- diamond cubic Si [Fd-3m], Ge on Si's site next to interstitial Cr, charge +1, spin 5/2, about C2v symmetry, nucleus: Si with 4 Si at 2.33 to 2.35 Å, 4.82 Å from the atom with the most spin, mean of 2 alike: r²SCAN on HSE06 geometries spin density integrated over the atom's Voronoi cell 0.012 electrons